{"compound": "hexagonal YInO3", "space_group": "P63cm", "system": "Ti substitutional on In, 1 out of 6", "method": "HSE06", "calculated energy of the lowest unoccupied state relative to the highest occupied state [eV]": 0.000}